We ran HSEsol on Ir2SmSn2 [No. 139] and found that its DOS within ~0.2 eV of E_F is 0.318 states/eV per atom, its spin polarisation of the electronic states near the Fermi level is 25.47 % and its largest local magnetic moment (spin contribution) is 5.886 μB. When Ga2NAs [R3m] (at 12 GPa) is calculated with DFT (PBEsol), the DOS within ~0.2 eV of E_F is 0.154 states/eV per atom, the average band velocity magnitude at E_F is 4.555 10⁵ m/s, the ω_p ∥ c is 2.196 eV, the (ρλ)_avg over directions is 32.73 10⁻¹⁶ Ω m², the in-plane ρ_0 × λ (⊥ c) is 27.64 10⁻¹⁶ Ω m² and the (ρλ)_c is 51.76 10⁻¹⁶ Ω m². When DyTi2Co2 [I4/mmm] (+1.5% uniaxial strain along [100], other dimensions held) is calculated with DFT (PBEsol) (remark: doubtful), the DOS within ~0.2 eV of E_F is 2.417 states/eV per atom and the elastic strain energy is 2.280 meV per atom. When CuGeZr [No. 189] is calculated with r2SCAN meta-GGA, the DOS within ~0.2 eV of E_F is 0.555 states/eV per atom. We ran DFT-LDA on CrB4 [Immm] (-1.6% uniaxial strain along [100]) and found that its DOS within ~0.2 eV of E_F is 0.083 states/eV per atom, its elastic strain energy is 2.829 meV per atom and its uniaxial tensile stress (negative in compression) is -7.885 GPa. We ran WC on Nb3Ru [Fm-3m] and found that its DOS within ~0.2 eV of E_F is 0.571 states/eV per atom and its average band velocity magnitude at E_F is 5.348 10⁵ m/s. We ran r2SCAN meta-GGA on CaLi2Sr3 [No. 123] and found that its DOS within ~0.2 eV of E_F is 1.000 states/eV per atom, its orientationally averaged unscreened plasma frequency is 3.705 eV, its ħω_p,ab is 3.699 eV, its ω_p ∥ c is 3.717 eV, its (ρλ)_avg over directions is 18.73 10⁻¹⁶ Ω m² and its in-plane ρ_0 × λ (⊥ c) is 19.94 10⁻¹⁶ Ω m². When BSZr2 [No. 194] is calculated with HSE06 hybrid DFT, the DOS within ~0.2 eV of E_F is 0.339 states/eV per atom. We ran r2SCAN meta-GGA on NbPt [No. 51] (under +5.4% shear between [010] and [001]) and found that its DOS within ~0.2 eV of E_F is 0.836 states/eV per atom, its average band velocity magnitude at E_F is 4.132 10⁵ m/s, its elastic strain energy is 9.645 meV per atom and its shear stress is 3.230 GPa. We ran WC on NiSn2YZn [No. 119] (at the lattice parameters of YZnNiGe2) and found that its DOS within ~0.2 eV of E_F is 0.208 states/eV per atom. We ran HSE06 hybrid DFT on AuIn2Ni [No. 164] and found that its DOS within ~0.2 eV of E_F is 0.340 states/eV per atom, its average band velocity magnitude at E_F is 10.46 10⁵ m/s, its modulus of rigidity (Hill average) is 24.02 GPa, its Hill Young's modulus E_H is 66.33 GPa, its elastic stiffness c11 is 112.6 GPa and its elastic stiffness c12 is 85.82 GPa. We ran OFR2 on AgMgY2 [No. 225] and found that its DOS within ~0.2 eV of E_F is 1.054 states/eV per atom and its average band velocity magnitude at E_F is 2.929 10⁵ m/s.